Simulation summary

We ran DFT-r2SCAN on As2 Li1 O7 Sc1 in C2 and found that its calculated lowest direct bandgap is 4.75 eV.